Calculated properties

| crystal | symmetry | system | functional | remark | isotropic ⁹¹Zr hyperfine coupling a [MHz] |
|---|---|---|---|---|---|
| monoclinic ZrO2 | P21/c | interstitial F next to interstitial H, charge -1, spin 1/2, about C1 symmetry, nucleus: Zr with 7 O at 2.11 to 2.30 Å and 1 H at 2.43 Å, with the most spin | r²SCAN on HSE06 geometries | hardly checked against measurements for such a metal; this charge is never the stable one; much of the isotropic part may be the PAW potential's error; the isotropic part is numerically unsure by about 3 MHz; the orbital term is left out, and may be large; the isotropic part lacks core polarization; in a test radical the isotropic part was over 25% off the all-electron value | 54.0 |